DFT results

| Crystal | System | Theory | Remark | Result |
|---|---|---|---|---|
| amorphous Ga-Zn-O with Ga:Zn = 2:1 | O atom (bonded to 2 Ga and 1 Zn; 3.88 Å from the defect) at an O vacancy with one H 3.6 Å away (charge -1; as H on metal; the missing O was bonded to 2 Ga and 1 Zn; the metals nearest to the vacant site are Ga at 1.5 Å, Ga at 1.6 Å, Zn at 2.1 Å, Ga at 3.2 Å and Ga at 3.2 Å) | HSE06 on r2SCAN geometries | such values missed their lab check; a learned potential made the glass; metals trap two of the electrons; includes a lasting rearrangement of the glass | ¹⁷O quadrupolar coupling constant C_Q 5.73 MHz |
| amorphous In-Ga-Zn oxide (In:Ga:Zn = 3:2:1) | O atom (bonded to 1 Ga and 3 Zn; 3.85 Å from the defect) at interstitial H (charge +1; as a hydroxyl; nearest metals Ga at 2.2 Å, Ga at 2.4 Å, Zn at 2.5 Å, In at 3.0 Å and In at 3.0 Å) | LAK on r2SCAN geometries | such values missed their lab check; a learned potential made the glass | ¹⁷O quadrupolar coupling constant C_Q -2.16 MHz |
| amorphous In-Ga-Zn oxide (In:Ga:Zn = 2:3:1) | O atom (bonded to 1 In and 2 Ga; 2.98 Å from the defect) at an O vacancy (charge +2; the missing O was bonded to 1 In and 2 Ga; nearest metals Ga at 1.9 Å, Ga at 2.3 Å, In at 2.5 Å, In at 3.0 Å and Ga at 3.2 Å) | r2SCAN | such values missed their lab check; a learned potential made the glass | ¹⁷O quadrupolar coupling constant C_Q 5.78 MHz; quadrupole asymmetry parameter η 0.18 |
| amorphous In-Zn oxide (In:Zn = 5:1) | O atom (bonded to 2 In and 1 Zn; 3.17 Å from the defect) at interstitial H (charge -1; as a hydroxyl; nearest metals Zn at 2.5 Å, Zn at 2.7 Å, In at 2.8 Å, In at 2.8 Å and In at 2.9 Å) | LAK on r2SCAN geometries | such values missed their lab check; a learned potential made the glass; it may ionize in a larger cell; metals trap two of the electrons, and in HSE06 such forms are almost never as stable as charge +1 | ¹⁷O quadrupolar coupling constant C_Q 3.31 MHz |
| amorphous In-Ga-Zn-O (In:Ga:Zn = 1:4:1) | O atom (bonded to 1 In and 2 Ga; 3.26 Å from the defect) at an O vacancy holding one H (charge -1; as H on metal; the missing O was bonded to 3 Ga; nearest metals Ga at 1.5 Å, Ga at 2.1 Å, Ga at 2.4 Å, Ga at 3.7 Å and Ga at 3.8 Å) | r2SCAN | such values missed their lab check; a learned potential made the glass; metals trap two of the electrons, and in HSE06 such forms are almost never as stable as charge +1 | ¹⁷O quadrupolar coupling constant C_Q 4.04 MHz; quadrupole asymmetry parameter η 0.53 |
| amorphous In-Ga-O with In:Ga = 2:1 | O atom (bonded to 2 In and 2 Ga at 1.85 to 2.34 Å), defect-free, quenched sample 6 | LAK on r2SCAN geometries | such values missed their lab check; a learned potential made the glass | ¹⁷O quadrupolar coupling constant C_Q 3.30 MHz |
| amorphous Ga-Zn oxide (Ga:Zn = 1:1) | O atom (bonded to 3 Ga and 1 Zn at 1.91 to 2.04 Å), defect-free, quenched sample 3 | LAK on r2SCAN geometries | such values missed their lab check; a learned potential made the glass | ¹⁷O quadrupolar coupling constant C_Q 1.04 MHz |
| amorphous In-Ga oxide (In:Ga = 1:5) | O atom (bonded to 1 In and 2 Ga at 1.83 to 2.21 Å), defect-free, quenched sample 4 | LAK on r2SCAN geometries | such values missed their lab check; a learned potential made the glass | ¹⁷O quadrupolar coupling constant C_Q -4.04 MHz |
| amorphous InGaZnO4 (cooled at 3 K/ps) | O atom (bonded to 1 Ga and 2 Zn; to 1 Ga and 3 Zn without the defect; 2.46 Å from the defect) at an O vacancy (charge 0; the missing O was bonded to 2 In and 2 Zn; nearest metals In at 1.9 Å, In at 1.9 Å, Zn at 2.2 Å, Zn at 2.3 Å and Ga at 3.4 Å) | r2SCAN | such values missed their lab check; a learned potential made the glass | ¹⁷O quadrupolar coupling constant C_Q 5.24 MHz; quadrupole asymmetry parameter η 0.58 |
| amorphous In-Zn oxide (In:Zn = 2:1) | O atom (bonded to 4 In at 2.11 to 2.24 Å) (the higher in coupling of 2 such), defect-free, quenched sample 7 | LAK on r2SCAN geometries | such values missed their lab check; a learned potential made the glass | ¹⁷O quadrupolar coupling constant C_Q 3.28 MHz |
| amorphous In-Ga-Zn-O (In:Ga:Zn = 1:1:2) | O atom (bonded to 2 In and 2 Zn; 3.87 Å from the defect) at interstitial H (charge +1; as a hydroxyl; nearest metals Zn at 2.4 Å, Zn at 2.6 Å, Zn at 2.8 Å, Ga at 2.9 Å and In at 3.0 Å) | HSE06 on r2SCAN geometries | such values missed their lab check; a learned potential made the glass; includes a lasting rearrangement of the glass | ¹⁷O quadrupolar coupling constant C_Q -1.90 MHz |
| amorphous In-Ga-O with In:Ga = 1:2 | O atom (bonded to 1 In and 2 Ga; 2.71 Å from the defect) at an O vacancy holding one H (charge +1; as H on metal; the missing O was bonded to 2 Ga; nearest metals Ga at 1.8 Å, Ga at 2.0 Å, Ga at 2.7 Å, In at 3.3 Å and In at 3.6 Å) | HSE06 on r2SCAN geometries | such values missed their lab check; a learned potential made the glass | ¹⁷O quadrupolar coupling constant C_Q 5.56 MHz |